DFT results

| formula | symmetry | system | theory | remark | surface energy γ [J m-2] | expt. |
|---|---|---|---|---|---|---|
| rhombohedral FePd | R-3m | (10-10) slab, t$_{film}$ = 5.5 Å | DFT (PBE) | - | 1.62 | - |
| hexagonal ZnSe | - | (10-10) slab, t$_{film}$ = 10.3 Å | PBE+D3(BJ) | - | 0.56 | ZnSe (F-43m): surface energy = 0.6 J/m² ((110) face, fracture energy, fracture experiments) |
| wurtzite MgO | P6$_3$mc | (11-20) slab, t$_{film}$ = 9.9 Å | r2SCAN meta-GGA | doubtful: it includes the strain energy of another functional's geometry | 1.57 | MgO (Fm-3m): surface energy = 1.2 J/m² (298 K) |
| ZrSiS | P4/nmm | (100) surface, 8.8 Å film | r2SCAN meta-GGA | - | 1.76 | - |
| tetragonal YB$_4$ | P4/mbm | (100) slab, t$_{film}$ = 14.2 Å | r2SCAN meta-GGA | doubtful: it includes the strain energy of another functional's geometry | 2.61 | - |
| MnP-type NiSi | Pnma | (100) slab, t$_{film}$ = 10.2 Å | r2SCAN meta-GGA | doubtful: it includes the strain energy of another functional's geometry | 2.33 | - |
| trigonal MgHg$_2$STe$_2$ | P3m1 | (11-20) slab, t$_{film}$ = 4.5 Å | PBEsol+D3(BJ) | doubtful: it includes the strain energy of another functional's geometry | 0.43 | - |
| epsilon-Ti$_2$N | - | (001) slab, t$_{film}$ = 6.1 Å | RPBE | - | 2.55 | - |